According to r2SCAN, SrCo2Ga3Al6 (P6/mmm) has a density of 4.61 g/cm³, an energy above competing phases of 68 meV/atom, a cohesive energy of 3.80 eV/atom and a states at Fermi level of 0.14 per eV per atom.
At the r2SCAN level, TeI2 (Pnnm) shows a net moment of 0.00 μB/atom.
At the r2SCAN level, Nb3B4Se (P-6m2) shows a net moment of 0.00 μB/atom.
At the r2SCAN, harmonic level, Pt16Sn16S15 (R3) shows a lowest optical phonon at Γ (negative if imaginary) by r2SCAN of 59 cm⁻¹, a highest phonon at Γ without the LO shift by r2SCAN of 318 cm⁻¹, a lowest phonon among the waves that double the cell (negative if imaginary) by r2SCAN of 51 cm⁻¹, a most imaginary phonon (negative, or 0 if there is none) by r2SCAN of 0 cm⁻¹, a top of the phonon spectrum by r2SCAN of 321 cm⁻¹ and a mean phonon frequency by r2SCAN of 181 cm⁻¹.
According to perturbation theory (r2SCAN), KSb2Se4 (P-1) has an electronic permittivity, as AMSET was given it of 9.7.
According to HSE06, Tl2MgNiAl10F36 (P-1) (temperature: 300) (remark: without scattering by spins) has a lattice thermal conductivity in its best direction at 300 K by the Boltzmann equation in HSE06 of 3.07 W/(m K), a mean lattice thermal conductivity with one isotope of each element at 300 K by the Boltzmann equation in HSE06 of 2.60 W/(m K), a lattice thermal conductivity along a at 300 K by the Boltzmann equation in HSE06 of 2.60 W/(m K), a lattice thermal conductivity along b at 300 K by the Boltzmann equation in HSE06 of 2.71 W/(m K) and a lattice thermal conductivity along c at 300 K by the Boltzmann equation in HSE06 of 3.05 W/(m K).
In experiments on YN (Fm-3m), the band gap is 1.5 eV. At the r2SCAN's bands with HSE06's correction to the gap (with spin-orbit coupling) level, B1 yttrium nitride (temperature: 300, carriers: holes, doping: 19) shows a calculated band gap with spin-orbit coupling of 1.06 eV.
At the r2SCAN+rVV10 level, MgZnTeSe (R3m) shows a bulk modulus of 51 GPa.
At the r2SCAN, from the elastic constants level, ZnThN2 (R-3m) shows a longitudinal sound speed of a polycrystal of 4.96 km/s, a shear sound speed of a polycrystal of 2.24 km/s and a Debye temperature from the elastic constants of 269 K.
According to r2SCAN, BeAlB (P-6m2) has a density of 2.70 g/cm³, a cohesive energy of 4.33 eV/atom and a states at Fermi level of 0.208 per eV per atom.
At the r2SCAN level, B6TeO12 (R-3) shows an energy of formation of -2.15 eV/atom.
According to HSE06+D3, LiAgPbSiS4 (I-4) has a volume of 19.9 Å³/atom.
At the HSE06 level, La2ScGa5O12 (C2) shows a volume of 12.7 Å³/atom.
At the r2SCAN level, Zr3V2Sn3 (P6_3/mcm) shows a bulk modulus of 112 GPa.
At the PBEsol level, Sc3Pd2AuSiSb2 (Imm2) shows an energy of formation of -0.94 eV/atom.
According to HSE06, Mg12Se2S21 (P3) has an energy of formation of -1.04 eV/atom.